Relaxed structures from a DFT study of Cu on Ga's site at the P core of the Lomer edge dislocation in GaP (F-43m)

They can include metastable forms and reference structures, such as a clean host or a free molecule. Learned potentials proposed many of the starting structures, and made any amorphous part.

The defect in the dipole's cell (CuGa279P280, charge -2), relaxed in r2SCAN:
560
Lattice="19.1433 -19.3605 -1.9294 19.1434 19.3605 1.9258 0 0 15.4207" pbc="T T T"
P 29.35 -4.612 -0.091
Ga 26.778 -0.622 -0.06
Ga 31.922 -0.621 -0.061
Ga 19.17 -17.3 -0.003
P 17.369 -15.862 -0.001
P 21.187 -15.917 -0.002
Ga 19.662 -11.768 -0.002
Ga 23.501 -11.799 -0.003
Ga 15.909 -11.674 -0.002
Ga 12.145 -11.513 -0.002
P 25.495 -10.452 -0.005
P 21.597 -10.385 -0.003
P 10.206 -10.258 -0.001
P 14.076 -10.264 -0.001
P 17.821 -10.338 -0.001
Ga 8.293 -6.416 -0.001
Ga 12.119 -6.416 -0.001
Ga 15.874 -6.311 -0.001
Ga 19.601 -6.218 -0.002
Ga 23.476 -6.194 -0.005
Ga 27.45 -6.086 0.004
Ga 31.25 -6.086 0.004
P 10.206 -5.163 -0.001
P 6.457 -5.026 -0.001
P 13.955 -5.026 -0.001
P 17.658 -4.841 -0.002
P 21.474 -4.827 -0.004
P 25.373 -4.768 -0.012
P 33.326 -4.768 -0.013
Ga 8.995 -1.19 -0.001
Ga 11.417 -1.19 -0.001
Ga 5.324 -0.789 0
Ga 15.087 -0.789 -0.002
Ga 1.468 -0.711 -0.001
Ga 18.944 -0.712 -0.003
Ga 22.834 -0.667 -0.009
Ga 35.866 -0.666 -0.01
P 18.785 -18.646 1.925
Ga 21.399 -14.551 1.925
Ga 17.586 -14.507 1.926
P 23.408 -13.2 1.924
P 19.545 -13.137 1.926
P 15.834 -12.998 1.926
Ga 10.206 -8.968 1.927
Ga 14.068 -8.971 1.926
Ga 17.827 -8.997 1.926
Ga 21.608 -8.993 1.924
Ga 25.497 -9.02 1.926
Ga 29.35 -9.027 1.928
P 8.271 -7.707 1.927
P 12.141 -7.707 1.927
P 15.947 -7.627 1.926
P 19.692 -7.591 1.925
P 23.536 -7.61 1.922
P 27.417 -7.568 1.92
Ga 10.206 -3.883 1.927
Ga 6.574 -3.716 1.927
Ga 13.838 -3.716 1.927
Ga 17.467 -3.482 1.925
Ga 21.293 -3.45 1.922
Ga 25.241 -3.375 1.911
Ga 33.459 -3.376 1.911
Ga 29.35 -3.3 1.87
P 8.45 -2.43 1.927
P 11.962 -2.43 1.927
P 4.917 -2.129 1.927
P 15.495 -2.128 1.926
P 19.284 -2.064 1.925
P 23.147 -2.032 1.921
P 35.552 -2.032 1.92
P 27.158 -1.935 1.909
P 31.541 -1.935 1.908
Ga 7.86 1.834 1.927
Ga 12.552 1.834 1.927
Ga 3.887 2.015 1.927
Ga 16.526 2.015 1.926
Ga 20.386 2.06 1.925
Ga 24.167 2.115 1.919
Ga 34.533 2.116 1.917
Ga 27.7 2.556 1.912
Ga 31 2.556 1.912
P 10.206 2.986 1.927
P 5.991 3.332 1.927
P 14.421 3.331 1.926
P 18.369 3.443 1.926
P 22.187 3.497 1.927
P 25.758 3.764 1.925
P 32.941 3.764 1.924
P 29.35 4.108 1.923
Ga 8.273 7.424 1.927
Ga 12.14 7.424 1.927
Ga 16.054 7.561 1.926
Ga 19.894 7.592 1.926
Ga 23.647 7.686 1.925
Ga 27.411 7.847 1.925
P 10.206 8.886 1.925
P 14.061 8.908 1.924
P 17.959 8.975 1.926
P 21.735 9.023 1.926
P 25.48 9.096 1.926
Ga 23.682 13.05 1.925
Ga 19.955 13.142 1.925
Ga 16.08 13.166 1.924
P 18.081 14.534 1.924
P 21.897 14.519 1.925
Ga 27.389 -6.137 3.849
Ga 31.311 -6.137 3.849
P 25.362 -4.773 3.849
P 33.338 -4.773 3.848
Ga 22.838 -0.674 3.849
Ga 35.861 -0.674 3.847
Ga 26.79 -0.599 3.835
Ga 31.91 -0.599 3.835
P 24.659 0.786 3.85
P 34.041 0.787 3.848
P 28.229 1.285 3.85
P 30.471 1.285 3.85
Ga 29.35 5.353 3.85
P 12.139 11.793 3.849
Ga 19.167 -17.302 3.853
P 17.364 -15.867 3.853
P 21.183 -15.919 3.852
Ga 19.661 -11.769 3.853
Ga 23.497 -11.805 3.853
Ga 15.908 -11.674 3.854
Ga 12.144 -11.514 3.854
P 25.491 -10.461 3.852
P 21.596 -10.386 3.852
P 10.206 -10.258 3.854
P 14.075 -10.264 3.854
P 17.82 -10.338 3.854
Ga 8.293 -6.416 3.855
Ga 12.119 -6.416 3.854
Ga 15.873 -6.31 3.854
Ga 19.599 -6.22 3.853
Ga 23.462 -6.207 3.851
P 10.206 -5.162 3.854
P 6.457 -5.025 3.855
P 13.955 -5.025 3.854
P 17.658 -4.841 3.853
P 21.473 -4.827 3.852
P 29.35 -4.668 3.854
Ga 8.995 -1.19 3.854
Ga 11.417 -1.19 3.854
Ga 5.322 -0.79 3.855
Ga 15.09 -0.789 3.853
Ga 1.464 -0.714 3.854
Ga 18.949 -0.714 3.852
P 7.425 0.515 3.854
P 12.987 0.515 3.854
P 3.518 0.667 3.855
P 16.894 0.667 3.853
P 20.771 0.714 3.852
Ga 10.206 4.455 3.854
Ga 6.154 4.717 3.854
Ga 14.259 4.717 3.854
Ga 18.157 4.81 3.853
Ga 21.97 4.853 3.854
Ga 25.66 5.084 3.851
Ga 33.04 5.084 3.85
P 8.247 5.97 3.853
P 12.165 5.97 3.853
P 16.148 6.16 3.853
P 20.011 6.223 3.854
P 23.722 6.362 3.853
P 27.419 6.566 3.853
P 31.281 6.566 3.852
Ga 14.06 10.34 3.855
Ga 17.948 10.367 3.853
Ga 21.729 10.364 3.853
Ga 25.488 10.389 3.853
P 16.02 11.75 3.851
P 23.609 11.733 3.853
P 19.864 11.77 3.853
Ga 18.262 15.911 3.85
Ga 22.088 15.878 3.853
P 20.271 17.297 3.852
P 18.785 -18.646 5.782
Ga 21.398 -14.552 5.78
Ga 17.586 -14.507 5.78
P 23.406 -13.203 5.78
P 19.545 -13.137 5.78
P 15.834 -12.998 5.781
Ga 10.206 -8.968 5.782
Ga 14.068 -8.971 5.781
Ga 17.826 -8.997 5.781
Ga 21.605 -8.996 5.78
Ga 25.489 -9.028 5.78
P 8.271 -7.707 5.782
P 12.141 -7.707 5.782
P 15.947 -7.627 5.781
P 19.691 -7.591 5.781
P 23.534 -7.613 5.78
P 27.416 -7.572 5.78
Ga 10.206 -3.882 5.782
Ga 6.574 -3.716 5.782
Ga 13.838 -3.716 5.782
Ga 17.468 -3.482 5.781
Ga 21.293 -3.452 5.781
Ga 25.235 -3.381 5.78
Ga 33.465 -3.381 5.78
Ga 29.35 -3.25 5.78
P 8.45 -2.43 5.782
P 11.962 -2.43 5.782
P 4.916 -2.129 5.783
P 15.496 -2.128 5.781
P 19.286 -2.064 5.781
P 23.149 -2.033 5.781
P 35.55 -2.033 5.779
P 27.156 -1.932 5.78
P 31.544 -1.932 5.78
Ga 7.859 1.833 5.782
Ga 12.554 1.833 5.781
Ga 3.884 2.014 5.782
Ga 16.528 2.014 5.781
Ga 20.39 2.058 5.781
Ga 24.176 2.11 5.781
Ga 34.524 2.11 5.779
Ga 27.701 2.56 5.78
Ga 30.999 2.56 5.78
P 10.206 2.984 5.781
P 5.989 3.33 5.782
P 14.423 3.33 5.781
P 18.372 3.441 5.781
P 22.193 3.493 5.781
P 25.759 3.765 5.78
P 32.941 3.765 5.78
P 29.35 4.111 5.78
Ga 8.27 7.417 5.783
Ga 12.143 7.416 5.782
Ga 16.059 7.555 5.782
Ga 19.895 7.591 5.781
Ga 23.648 7.686 5.781
Ga 27.412 7.846 5.78
P 10.206 8.877 5.782
P 14.065 8.9 5.781
P 17.96 8.973 5.781
P 21.736 9.023 5.781
P 25.481 9.096 5.781
Ga 19.957 13.14 5.781
Ga 23.682 13.05 5.78
Ga 16.095 13.153 5.779
P 18.083 14.534 5.78
P 21.897 14.519 5.781
Ga 19.17 -17.3 7.71
P 17.369 -15.862 7.707
P 21.186 -15.918 7.709
Ga 19.661 -11.769 7.708
Ga 23.497 -11.805 7.708
Ga 15.908 -11.674 7.709
Ga 12.145 -11.514 7.71
P 25.491 -10.461 7.708
P 21.596 -10.387 7.709
P 10.206 -10.258 7.709
P 14.076 -10.264 7.709
P 17.82 -10.338 7.709
Ga 8.293 -6.416 7.71
Ga 12.119 -6.416 7.709
Ga 15.873 -6.311 7.709
Ga 19.599 -6.22 7.709
Ga 23.462 -6.207 7.71
Ga 27.389 -6.137 7.711
Ga 31.311 -6.137 7.711
P 10.206 -5.162 7.71
P 6.457 -5.025 7.71
P 13.955 -5.025 7.709
P 17.658 -4.841 7.709
P 21.473 -4.827 7.71
P 25.362 -4.773 7.712
P 33.338 -4.773 7.712
P 29.35 -4.668 7.706
Ga 8.995 -1.19 7.709
Ga 11.417 -1.19 7.71
Ga 5.322 -0.79 7.71
Ga 15.09 -0.789 7.709
Ga 1.464 -0.714 7.711
Ga 18.949 -0.714 7.71
Ga 22.838 -0.674 7.713
Ga 35.861 -0.673 7.711
Ga 26.79 -0.599 7.726
Ga 31.91 -0.599 7.725
P 7.425 0.515 7.71
P 12.987 0.515 7.709
P 3.518 0.667 7.711
P 16.894 0.667 7.709
P 20.771 0.714 7.709
P 24.659 0.786 7.712
P 34.041 0.787 7.71
P 28.229 1.285 7.711
P 30.471 1.285 7.711
Ga 10.206 4.452 7.709
Ga 6.152 4.715 7.71
Ga 14.26 4.714 7.709
Ga 18.158 4.808 7.709
Ga 21.971 4.852 7.708
Ga 25.66 5.083 7.71
Ga 33.04 5.084 7.709
Ga 29.35 5.353 7.711
P 8.247 5.967 7.709
P 12.166 5.966 7.709
P 16.15 6.157 7.709
P 20.011 6.223 7.708
P 23.722 6.362 7.708
P 27.419 6.566 7.708
P 31.281 6.566 7.708
Ga 10.206 10.323 7.709
Ga 14.067 10.332 7.709
Ga 17.951 10.364 7.709
Ga 21.73 10.363 7.708
Ga 25.488 10.389 7.708
P 16.022 11.747 7.709
P 23.609 11.734 7.708
P 12.14 11.788 7.709
P 19.864 11.77 7.709
Ga 18.262 15.908 7.709
Ga 22.087 15.878 7.709
P 20.269 17.296 7.708
P 18.792 -18.643 9.637
Ga 17.588 -14.506 9.636
Ga 21.401 -14.55 9.636
P 23.409 -13.2 9.637
P 19.547 -13.136 9.636
P 15.835 -12.998 9.637
Ga 10.206 -8.968 9.637
Ga 14.068 -8.971 9.637
Ga 17.827 -8.997 9.637
Ga 21.608 -8.993 9.637
Ga 25.497 -9.02 9.634
Ga 29.35 -9.027 9.632
P 8.271 -7.707 9.637
P 12.141 -7.707 9.637
P 15.947 -7.627 9.637
P 19.692 -7.591 9.637
P 23.536 -7.611 9.639
P 27.417 -7.568 9.641
Ga 10.206 -3.882 9.637
Ga 6.574 -3.716 9.637
Ga 13.838 -3.716 9.637
Ga 17.467 -3.482 9.637
Ga 21.293 -3.45 9.64
Ga 25.241 -3.375 9.649
Ga 33.459 -3.376 9.649
P 8.45 -2.43 9.637
P 11.962 -2.43 9.637
P 4.917 -2.129 9.638
P 15.495 -2.128 9.637
P 19.284 -2.064 9.637
P 23.147 -2.032 9.64
P 35.552 -2.032 9.639
Ga 7.86 1.833 9.637
Ga 12.553 1.833 9.637
Ga 3.886 2.015 9.638
Ga 16.526 2.015 9.637
Ga 20.386 2.06 9.638
Ga 24.167 2.115 9.643
Ga 34.533 2.116 9.641
Ga 27.7 2.556 9.648
Ga 31 2.556 9.649
P 10.206 2.984 9.638
P 5.991 3.33 9.638
P 14.421 3.33 9.637
P 18.37 3.443 9.637
P 22.187 3.497 9.635
P 25.758 3.764 9.636
P 32.941 3.764 9.636
P 29.35 4.108 9.637
Ga 8.27 7.417 9.636
Ga 12.143 7.416 9.636
Ga 16.059 7.555 9.636
Ga 19.895 7.591 9.636
Ga 23.648 7.686 9.636
Ga 27.411 7.847 9.636
P 10.206 8.877 9.637
P 14.065 8.9 9.637
P 17.96 8.973 9.637
P 21.736 9.023 9.636
P 25.48 9.096 9.636
Ga 23.682 13.05 9.636
Ga 19.957 13.14 9.637
Ga 16.095 13.153 9.639
P 18.083 14.534 9.638
P 21.897 14.519 9.636
Ga 29.35 -3.3 9.69
P 27.159 -1.935 9.652
P 31.542 -1.935 9.652
Ga 19.172 -17.298 11.564
P 17.372 -15.861 11.564
P 21.189 -15.916 11.564
Ga 19.663 -11.768 11.564
Ga 23.502 -11.799 11.564
Ga 15.909 -11.674 11.564
Ga 12.145 -11.514 11.564
P 25.495 -10.452 11.565
P 21.598 -10.385 11.564
P 10.206 -10.258 11.565
P 14.076 -10.264 11.564
P 17.821 -10.338 11.564
Ga 8.293 -6.416 11.565
Ga 12.119 -6.416 11.564
Ga 15.874 -6.311 11.564
Ga 19.601 -6.218 11.564
Ga 23.476 -6.195 11.566
Ga 27.45 -6.086 11.557
Ga 31.25 -6.086 11.556
P 10.206 -5.163 11.565
P 6.457 -5.026 11.565
P 13.955 -5.026 11.565
P 17.658 -4.841 11.564
P 21.474 -4.827 11.566
P 25.373 -4.768 11.573
P 33.326 -4.769 11.573
Ga 8.995 -1.19 11.565
Ga 11.417 -1.19 11.565
Ga 5.324 -0.789 11.566
Ga 15.088 -0.789 11.564
Ga 1.468 -0.712 11.566
Ga 18.944 -0.712 11.565
Ga 22.834 -0.667 11.571
Ga 35.865 -0.666 11.569
Ga 26.778 -0.622 11.621
Ga 31.922 -0.621 11.621
P 7.427 0.515 11.565
P 12.985 0.515 11.565
P 3.522 0.668 11.566
P 16.89 0.668 11.564
P 20.764 0.717 11.564
P 24.65 0.795 11.564
P 34.051 0.796 11.562
P 28.228 1.27 11.566
P 30.472 1.27 11.566
Ga 10.206 4.455 11.565
Ga 6.154 4.717 11.565
Ga 14.258 4.717 11.565
Ga 18.155 4.81 11.565
Ga 21.968 4.854 11.564
Ga 25.659 5.083 11.565
Ga 33.041 5.083 11.564
Ga 29.35 5.354 11.565
P 8.248 5.971 11.566
P 12.165 5.97 11.566
P 16.147 6.16 11.566
P 20.009 6.224 11.564
P 23.721 6.362 11.563
P 27.418 6.565 11.563
P 31.282 6.566 11.563
Ga 14.06 10.34 11.563
Ga 17.948 10.367 11.565
Ga 21.729 10.364 11.564
Ga 25.487 10.389 11.563
P 16.02 11.75 11.567
P 23.609 11.733 11.563
P 12.139 11.792 11.57
P 19.864 11.77 11.564
Ga 18.262 15.911 11.568
Ga 22.088 15.878 11.565
P 20.271 17.297 11.565
P 29.35 -4.612 11.651
P 18.792 -18.643 13.491
Ga 17.588 -14.505 13.491
Ga 21.401 -14.549 13.491
P 23.409 -13.199 13.491
P 19.547 -13.135 13.492
P 15.835 -12.998 13.492
Ga 10.206 -8.968 13.492
Ga 14.069 -8.971 13.492
Ga 17.828 -8.996 13.492
Ga 21.611 -8.991 13.491
Ga 25.508 -9.005 13.491
Ga 29.35 -9.011 13.491
P 8.271 -7.707 13.492
P 12.141 -7.707 13.492
P 15.947 -7.627 13.492
P 19.693 -7.59 13.491
P 23.539 -7.608 13.491
P 27.425 -7.547 13.491
Ga 10.206 -3.883 13.492
Ga 6.575 -3.716 13.492
Ga 13.837 -3.716 13.492
Ga 17.465 -3.482 13.491
Ga 21.291 -3.445 13.491
Ga 25.274 -3.332 13.491
Ga 33.427 -3.331 13.49
Cu 29.352 -3.209 13.49
P 8.451 -2.43 13.492
P 11.961 -2.43 13.492
P 4.919 -2.128 13.493
P 15.493 -2.128 13.492
P 19.28 -2.063 13.492
P 23.142 -2.032 13.491
P 27.216 -1.972 13.491
P 31.484 -1.972 13.49
P 35.558 -2.031 13.49
Ga 7.861 1.834 13.493
Ga 12.551 1.834 13.492
Ga 3.889 2.016 13.493
Ga 16.524 2.016 13.492
Ga 20.384 2.062 13.492
Ga 24.163 2.116 13.491
Ga 34.537 2.117 13.49
Ga 27.702 2.555 13.49
Ga 30.998 2.555 13.491
P 10.206 2.986 13.493
P 5.993 3.332 13.493
P 14.42 3.332 13.493
P 18.367 3.444 13.492
P 22.185 3.499 13.492
P 25.758 3.762 13.491
P 32.941 3.763 13.49
P 29.35 4.109 13.49
Ga 8.273 7.424 13.493
Ga 12.14 7.424 13.492
Ga 16.054 7.561 13.493
Ga 19.894 7.592 13.492
Ga 23.647 7.686 13.491
Ga 27.411 7.846 13.491
P 10.206 8.886 13.494
P 14.061 8.908 13.495
P 17.958 8.975 13.493
P 21.735 9.023 13.491
P 25.48 9.096 13.491
Ga 23.682 13.05 13.491
Ga 19.955 13.142 13.492
Ga 16.08 13.166 13.495
P 18.081 14.534 13.493
P 21.897 14.519 13.492
P 7.427 0.515 15.42
P 12.985 0.515 15.42
P 3.522 0.668 15.421
P 16.89 0.668 15.419
P 20.764 0.717 15.419
P 24.65 0.795 15.418
P 34.051 0.796 15.417
P 28.228 1.27 15.415
P 30.472 1.27 15.415
Ga 10.206 4.457 15.42
Ga 6.156 4.719 15.42
Ga 14.257 4.718 15.42
Ga 18.155 4.811 15.419
Ga 21.968 4.854 15.419
Ga 25.659 5.083 15.417
Ga 33.041 5.083 15.416
Ga 29.35 5.354 15.416
P 8.248 5.973 15.42
P 12.164 5.973 15.42
P 16.146 6.161 15.42
P 20.009 6.225 15.42
P 23.721 6.363 15.419
P 27.418 6.566 15.418
P 31.282 6.566 15.418
Ga 14.048 10.355 15.42
Ga 17.945 10.369 15.42
Ga 21.728 10.364 15.419
Ga 25.487 10.389 15.419
P 23.608 11.733 15.419
P 12.131 11.814 15.42
P 16.018 11.752 15.42
P 19.863 11.77 15.419
Ga 18.265 15.916 15.419
Ga 22.091 15.879 15.419
P 20.276 17.297 15.419
